Calculated properties

## pseudomorphic Au overlayer on Ti(0001)
rev-vdW-DF2 results
remark: the same calculation in r2SCAN+rVV10 missed its lab check on wetting; the slab's magnetism may be an artefact
wetting energy per atom for monolayer 1 (relative to unstrained bulk metal, negative if wetting is favorable): -0.88 eV
formation energy per atom of monolayer 2 relative to the unstrained bulk metal: -0.10 eV
formation energy per atom of monolayer 3 relative to the unstrained bulk metal: 0.07 eV
energy per unit area to cover the bare substrate with one monolayer taken from the bulk metal: -1.92 J m⁻²
binding energy per atom of the first monolayer relative to free atoms (positive = bound): 4.25 eV
first-monolayer subsurface energy relative to the surface overlayer, per atom (negative if burial is favoured): 0.64 eV

## N dangling bond (backed by three Ga) with added H near the interface of Al2O3 on GaN(0001), 1.3 Å deep in GaN, interface 2, N-face (000-1) GaN/Al2O3
DFT-r2SCAN results
remark: one site in one model; shallow levels aren't counted; a lower structure may be missing
stable charge state q for E_F anywhere in the GaN band gap: 0.00 e

## a-InGaZnO4 at a low density of 4.75 g/cm³, O atom (bonded to 2 In and 1 Ga; 2.60 Å from the defect) at interstitial H (charge -1; as a hydroxyl; nearest metals In at 2.6 Å, Zn at 2.7 Å, In at 2.7 Å, Ga at 3.0 Å and Ga at 3.1 Å)
HSE06 on r2SCAN geometries results
remark: such values missed their lab check; a learned potential made the glass; metals trap two of the electrons, and in HSE06 such forms are almost never as stable as charge +1
oxygen-17 quadrupolar coupling C_Q: 5.92 MHz

## gas-phase conversion of GeCl4 to GeCl3SiH3 via silylation by Si2H6 with release of SiH3Cl
ωB97X-D3(BJ) results
entropy of activation at 298 K and 1 bar (singlet pathway, from separated reactants): -158.2 J/(mol K)
ΔE_ZPE (singlet TS minus separated reactants): 7.1 kJ mol⁻¹